When the reaction C10H23Si* + H2O → C10H24OSi + H* at a full inhibitor layer of (dimethylamino)dimethyl(octyl)silane (bound by SiMe2(nOct)(NMe2) + H* → SiC10H23* + C2H7N; 2.8 per nm²) on a-SiO₂ slab with 4.1 surface OH per nm² (1.45 nm² supercell, gas pressure 10 Pa) is calculated with transition-state theory on r²SCAN+rVV10 (remark: this method missed its lab check on layers' densities and losses; one patch of a glass that a learned potential made; the reference surface relaxed to a lower form; the slab has a lower form), the log10[k_des(product) (s⁻¹)] at 250 °C is 8.3 and the log10 of the probability of reaction per gas-surface collision at 250 °C is -12.8. We ran transition-state theory on optB88-vdW//r²SCAN+rVV10 on the reaction [C4H9S]* + Ru(tmm)(CO)3 → [C4H9S]Ru(tmm)(CO)2* + CO (Ru(tmm)(CO)3 = tricarbonyl(trimethylenemethane)ruthenium) at a full inhibitor layer of butanethiol (bound by BuSH → C4H9S* + H*; 0.8 per nm²) on clean amorphous HfO₂ (1.19 nm² supercell, gas pressure 10 Pa) (remark: not checked against measurements; one patch of a glass that a learned potential made; with estimated vibrations) and found that its log10[k_des(product) (s⁻¹)] at 250 °C is 12.9.